## carbon outdiffusion at the iridium (111) surface, 1.7 C atoms/nm², from its most stable site up to 2.15 Å deep to that on the surface
RPBE + harmonic transition-state theory on rescaled rev-vdW-DF2 geometries and vibrations results
log10 of the rate coefficient in 1/s at 200 °C: 9.5
log10 of the rate coefficient in 1/s at 300 °C: 10.1
log10 of the rate coefficient in 1/s at 400 °C: 10.6

## gas-phase reaction cyclo[C(CH3)CH2CH2CH2CH2CH] → cyclo[C(CH3)CHCH2CH2CHCH] + H2
transition-state theory on r2SCAN-D4//PBE0-D3(BJ) with Lindemann falloff results
remark: the same calculation in ωB97M-V missed its lab check on main-group rates
log10 k(T, p) in s⁻¹ for T = 300 °C, p = 100 Pa, bath gas N2: -8.5

## inward diffusion of N at the stepped Mo(321) surface, 1.8 N atoms/nm², from its most stable site on the surface to that up to 2.15 Å deep
RPBE + harmonic transition-state theory on rescaled rev-vdW-DF2 geometries and vibrations results
log10 of the rate coefficient in 1/s at 200 °C: -13.2
log10 of the rate coefficient in 1/s at 300 °C: -8.6
log10 of the rate coefficient in 1/s at 400 °C: -5.4

## inward transport of atomic oxygen at the silicon-terminated (111) facet of TiSi2 in the C54 structure, axes a < b < c, the most weakly bound atom of an adsorbed layer of 10.3 O atoms/nm² (7 per cell), with the others left on the surface, from its most stable site up to 2.15 Å deep to that 2.15 to 4.3 Å deep
BEEF-vdW + harmonic transition-state theory on rescaled rev-vdW-DF2 geometries and vibrations results
remark: not checked against measurements; the clean surface is partly reconstructed; metastable, as a structure with another adatom moved lies lower; rough, as the saddle is mainly a motion of other atoms
log10 of the rate coefficient in 1/s at 200 °C: -6.9
log10 of the rate coefficient in 1/s at 300 °C: -3.4
log10 of the rate coefficient in 1/s at 400 °C: -1.0

## outward diffusion of H at the Al-terminated Al3Ti(110) surface, 1.4 H atoms/nm², from its most stable site up to 2.15 Å deep to that on the surface, no tunneling
rev-vdW-DF2 + harmonic transition-state theory results
remark: not checked against measurements
log10 of the rate coefficient in 1/s at 200 °C: 10.1
log10 of the rate coefficient in 1/s at 300 °C: 10.6
log10 of the rate coefficient in 1/s at 400 °C: 11.0

## B diffusion from a deeper to a shallower site at Co/Si-terminated CoSi(100), 1.3 B atoms/nm², from its most stable site up to 2.15 Å deep to that on the surface
r2SCAN+rVV10 + harmonic transition-state theory on rescaled rev-vdW-DF2 geometries and vibrations results
remark: not checked against measurements; the slab may have a lower magnetic state; a host atom moved far off its site; metastable, as a structure with a displaced host atom lies lower
log10 of the rate coefficient in 1/s at 200 °C: 10.0
log10 of the rate coefficient in 1/s at 300 °C: 10.5
log10 of the rate coefficient in 1/s at 400 °C: 10.8

## hydrogenated a-SiCN containing 21 atom % H (Si46N32C26H28 supercell), reaction Si-H + HF → Si-F + H2 of one molecule with one Si-H bond, at one 1.47 Å bond picked for a low transition state, with the attacked Si bonded to 1 H, 2 N and 1 C, and the leaving H to 1 Si
transition-state theory on r2SCAN+rVV10 results
remark: not checked against measurements; the glass is a bond-switching model; other bonds change too; this glass's gap and easiest reactions may be those of defects; the highest of 3 saddles; the H passes by way of another atom; a higher saddle may lie on the way; no tunnelling or back reaction
base-10 logarithm of the unimolecular rate constant in s⁻¹ for reaction of the pre-reactive complex at 400 °C: 8.1
log10(r/s⁻¹) for the per-bond rate r at 400 °C and an equilibrium gas pressure of 1 bar: 2.1
base-10 logarithm of the unimolecular rate constant in s⁻¹ for reaction of the pre-reactive complex at 900 °C: 10.0
log10(r/s⁻¹) for the per-bond rate r at 900 °C and an equilibrium gas pressure of 1 bar: 3.6

## O diffusion into the Si-terminated (112) surface of tetragonal MoSi2, 1.2 O atoms/nm², from its most stable site up to 2.15 Å deep to that 2.15 to 4.3 Å deep
r2SCAN+rVV10 + harmonic transition-state theory on rescaled rev-vdW-DF2 geometries and vibrations results
remark: not checked against measurements
log10 of the rate coefficient in 1/s at 200 °C: 0.0
log10 of the rate coefficient in 1/s at 300 °C: 2.2
log10 of the rate coefficient in 1/s at 400 °C: 3.8